Calculated properties

| Compound | Symmetry | System | Theory | Remark | Result |
|---|---|---|---|---|---|
| PbTi2O5 | Pmmn | (010) surface, ending in O over Ti, O and PbO, from the bulk band edges | r2SCAN | - | ionisation energy 6.25 eV |
| triclinic CaBi₆V₄O₂₀ | No. 2 | vanadium vacancy, 2i position, fractional coordinates 0.06, 0.27, 0.76 | HSE06 | - | double acceptor level (1−/2−) above Ev 1.82 eV; double acceptor level (1−/2−) below Ec 2.16 eV; transition level (2−/5−) above Ev 1.92 eV; transition level (2−/5−) below Ec 2.06 eV |
| tetragonal aluminium sulphide | - | chlorine substituting for sulfur, Wyck. 16h, x/a = 0, y/b = 0.01, z/c = 0.08 | HSE06 | - | donor level (1+/0) above Ev 2.54 eV; donor level (1+/0) below Ec 0.05 eV |
| WZ indium(III) phosphide | - | indium-on-phosphorus antisite | r2SCAN+rVV10 with HSE06 band edges | - | emission linewidth at 300 K for hole capture by the -1 charge state 0.22 eV |
| Ca2Pt2Ga | C2/c | (001) surface, ending in Ga over Ca and, on the other side, ending in Ca over 2 Pt | r2SCAN | - | mean specific surface energy 1.13 J m-2; average isotropic surface stress (positive = tensile) 1.3 N/m |
| orthorhombic lithium cuprate (Li₂CuO₂) | No. 71 | (101) surface, outermost layer half a plane of Cu, subsurface Li, from the bulk band edges | HSE06 | - | EA 2.54 eV |
| Ca3WO6 | P21/c | C on O's site, site 4e at 0.26 0.73 0.43 | r2SCAN with HSE06 band edges | - | no. of unpaired e⁻ (charge +4) 0.00; no. of unpaired e⁻ (charge +2) 0.00; no. of unpaired e⁻ (charge +1) 1; no. of unpaired e⁻ (charge -2) 0.00 |
| Cu2BS3 | Cc | (010) surface, ending in BS2 over Cu | r2SCAN | - | surface energy per unit area 0.44 J m-2 |
| monoclinic hafnium dioxide | No. 14 | complex formed by strontium substituting for hafnium and calcium substituting for hafnium | r2SCAN | the host may rearrange around Ca_Hf–Sr_Hf(-1); the host may rearrange around Ca_Hf(0) | binding energy of the complex (Ca_Hf[0] + Sr_Hf[1−] → (Ca_Hf–Sr_Hf)[1−], positive if bound) 1.10 eV |
| orthorhombic PbYb₂S₄ | No. 62 | (110) surface, outermost layer half a plane of S, subsurface YbS, YbS, Pb₂S₂, YbS, YbS and 2 S | r2SCAN+rVV10 | - | μ_loc (topmost Yb atoms) 0.33 μ_B |
| tetragonal AcSF | No. 129 | zirconium substituting for actinium, at the defect's most favorable μ limit | r2SCAN with HSE06 band edges | further charges may be stable | formation energy in the +1 charge state with the Fermi level at the valence band maximum -0.72 eV; formation energy in the 0 charge state with the Fermi level at the valence band maximum 1.63 eV; formation energy in the -1 charge state with the Fermi level at the valence band maximum 5.31 eV |
| tetragonal Ag₂BeGeSe₄ | No. 82 | germanium vacancy | r2SCAN with HSE06 band edges | further charges may be stable | zero-phonon energy for electron capture at a centre of charge +1 1.16 eV; E_rel (e⁻ capture at q = +1) 0.35 eV; average phonon energy ⟨ħω⟩ for electron trapping at a defect of charge +1 25 meV; classical NMP barrier (e⁻ capture, initial charge state +1) 0.46 eV; vertical emission energy for radiative electron capture by the +1 state 0.81 eV; free-to-bound emission linewidth at 300 K (electron capture in charge state +1) 0.33 eV |
| rhombohedral Ca₈AsP₃I₄ | No. 166 | carbon substituting for arsenic | HSE06 | - | donor level (1+/0) above Ev 0.41 eV; donor level (1+/0) below Ec 1.85 eV; acceptor level (0/1−) above Ev 1.11 eV; acceptor level (0/1−) below Ec 1.16 eV |
| Ca2GeO4 | Pnma | Cl on O's site, site 8d at 0.16 0.54 0.28 | r2SCAN with HSE06 band edges | - | ZPL energy for hole capture by the -1 charge state 3.75 eV; E_rel (h⁺ capture at q = -1) 1.37 eV; mean phonon energy ħω for hole capture at q = -1 55 meV; lower bound on the electron–phonon coupling strength (Huang–Rhys S) for hole capture at defect charge -1 25.1; classical activation energy for non-radiative capture of a hole by the defect with charge -1 1.04 eV; PL peak position for radiative hole capture by the -1 charge state 2.39 eV |
| 3R-LaCuO₂ | - | oxygen vacancy | r2SCAN with HSE06 band edges | further charges may be stable | zero-phonon energy for electron capture at a centre of charge +1 1.96 eV; E_rel (e⁻ capture at q = +1) 0.79 eV; average phonon energy ⟨ħω⟩ for electron trapping at a defect of charge +1 29 meV; classical NMP barrier (e⁻ capture, initial charge state +1) 0.44 eV; vertical emission energy for radiative electron capture by the +1 state 1.17 eV; free-to-bound emission linewidth at 300 K (electron capture in charge state +1) 0.50 eV |
| β-cupric pyrophosphate | - | (110) surface, outermost layer O, subsurface O and Cu | r2SCAN | - | surface energy per unit area 0.55 J m-2 |
| rhombohedral Hf₃Al₄C₆ | No. 166 | - | r2SCAN | - | theoretical bandgap 0.00 eV |
| monoclinic IGZO (InGaZnO₄) | No. 10 | oxygen vacancy, long-range-ordered alloy | PBE0 | - | metastable double donor level (2+/1+) above Ev 3.10 eV; metastable donor level (1+/0) above Ev 2.72 eV |
| β-nickel pyroarsenate | - | (010) surface, outermost layer Ni, subsurface 2 O | r2SCAN+U | - | surface relaxation Δz of the outer Ni atoms (relative to the slab center, outward positive) -0.29 angstrom |
| CdMgSe (Cd content 25.7%) | No. 216 | random mixed crystal | r2SCAN+rVV10 | - | E_f -1.26 eV per atom |
| C15 CaPd₂ | - | (100) surface, outermost layer 2 Pd, subsurface Ca | r2SCAN | - | vacuum work function 4.11 eV |
| rock-salt YS | Fm-3m | (111) surface, ending in S over Y and, on the other side, ending in Y over S | r2SCAN | - | mean specific surface energy 1.24 J m-2; average isotropic surface stress (positive = tensile) 0.2 N/m |
| orthorhombic cesium tetrathiotungstate (Cs₂WS₄) | No. 62 | (101) surface, outermost layer Cs, subsurface 2 S and S, from the bulk band edges | r2SCAN+rVV10 | - | EA 2.82 eV |
| triclinic calcium metagermanate (CaGeO₃) | No. 2 | oxygen vacancy, 2i position, fractional coordinates 0.36, 0.88, 0.62 | r2SCAN with HSE06 band edges | further charges may be stable | zero-phonon energy for electron capture at a centre of charge +2 2.87 eV; E_rel (e⁻ capture at q = +2) 2.26 eV; average phonon energy ⟨ħω⟩ for electron trapping at a defect of charge +2 19 meV; lower bound on the HR factor for electron capture at charge +2 122.1; classical NMP barrier (e⁻ capture, initial charge state +2) 0.04 eV |